{"compound": "alpha-quartz SiO2", "space_group": "P3221", "system": "C on Si's site next to F on O's site, charge -1", "method": "r2SCAN", "remark": "such values missed their lab check", "initial-state ΔBE(O 1s) vs. defect-free crystal (single atom at r = 1.8 Å from defect center) [eV]": -0.77, "initial-state ΔBE(O 1s) vs. defect-free crystal (single atom at r = 2.0 Å from defect center) [eV]": -0.72, "initial-state ΔBE(O 1s) vs. defect-free crystal (single atom at r = 2.4 Å from defect center) [eV]": -1.27, "initial-state ΔBE(O 1s) vs. defect-free crystal (single atom at r = 2.5 Å from defect center) [eV]": -0.74, "initial-state ΔBE(O 1s) vs. defect-free crystal (single atom at r = 2.6 Å from defect center) [eV]": -1.36, "initial-state ΔBE(O 1s) vs. defect-free crystal (single atom at r = 2.8 Å from defect center) [eV]": -1.83}
{"compound": "monoclinic hafnium oxide", "system": "tin replacing hafnium neighboring a hydrogen interstitial, in the q = -1 charge state", "method": "r2SCAN", "remark": "such values missed their lab check", "initial-state ΔBE(O 1s) vs. defect-free crystal (single atom at r = 3.4 Å from defect center) [eV]": -0.32, "initial-state O 1s core-level binding-energy shift relative to the perfect crystal (single atom 3.6 Å from the defect center, lower value of the 2 inequivalent sites at that distance) [eV]": -0.13, "initial-state chemical shift of the oxygen 1s binding energy, referenced to the perfect lattice, for the atom with the higher value of 2 distinct kinds lying 3.6 Å from the centre of the defect [eV]": 0.07, "initial-state ΔBE(O 1s) vs. defect-free crystal (single atom at r = 3.9 Å from defect center) [eV]": 0.03, "initial-state ΔBE(O 1s) vs. defect-free crystal (single atom at r = 4.1 Å from defect center) [eV]": -0.36}
{"compound": "monoclinic zirconia", "space_group": "P21/c", "system": "sulfur replacing oxygen, q = +2, 3-fold coordinated O site, host O–Zr bond lengths 2.05–2.16 Å", "method": "r2SCAN", "remark": "such values missed their lab check", "initial-state ΔBE(O 1s) vs. defect-free crystal (single atom at r = 3.0 Å from defect center) [eV]": 0.30, "initial-state ΔBE(O 1s) vs. defect-free crystal (single atom at r = 3.3 Å from defect center) [eV]": 0.25, "initial-state O 1s BE shift vs. the perfect crystal (avg. of 2 atoms, 3.4 Å from defect center) [eV]": 0.35, "initial-state ΔBE(O 1s) vs. defect-free crystal (single atom at r = 3.8 Å from defect center) [eV]": 0.50, "initial-state ΔBE(O 1s) vs. defect-free crystal (single atom at r = 4.0 Å from defect center) [eV]": 0.54, "initial-state ΔBE(O 1s) vs. defect-free crystal (single atom at r = 4.2 Å from defect center) [eV]": 0.65}